Crystal; Symmetry; System; Functional; Result
AsInSe; Pbam, no. 55; temperature: 300; r2SCAN+rVV10; c-axis phonon thermal conductivity κph at T = 300 K (Boltzmann transport equation, r²SCAN meta-GGA) 10.75 W/mK
AgAl2CuS4; I-4, no. 82; temperature: 300; r2SCAN; c-axis phonon thermal conductivity κph at T = 300 K (Boltzmann transport equation, r²SCAN meta-GGA) 1.80 W/mK
Cd3STe2; Cmc21, no. 36; temperature: 300; r2SCAN+rVV10; c-axis phonon thermal conductivity κph at T = 300 K (Boltzmann transport equation, r²SCAN meta-GGA) 3.08 W/mK
Cd2CuGaTe4; I-4, no. 82; temperature: 300; r2SCAN+rVV10; c-axis phonon thermal conductivity κph at T = 300 K (Boltzmann transport equation, r²SCAN meta-GGA) 4.34 W/mK
C5N4; I-4, no. 82; temperature: 300; r2SCAN; c-axis phonon thermal conductivity κph at T = 300 K (Boltzmann transport equation, r²SCAN meta-GGA) 467.70 W/mK
stannite Cu2SiTe4Zn; -; temperature: 300; r2SCAN; c-axis phonon thermal conductivity κph at T = 300 K (Boltzmann transport equation, r²SCAN meta-GGA) 7.33 W/mK
orthorhombic zinc tin nitride; Pna21, no. 33; -; r2SCAN; c-axis phonon thermal conductivity κph at T = 300 K (Boltzmann transport equation, r²SCAN meta-GGA) 46.81 W/mK
BeCd3S4; Pmn21, no. 31; temperature: 300; r2SCAN; "c-axis phonon thermal conductivity κph at T = 300 K (Boltzmann transport equation, r²SCAN meta-GGA) 5.85 W/mK; κL(isotopically pure)/κL(natural) − 1 (r2SCAN, 300 K) 2.75 %"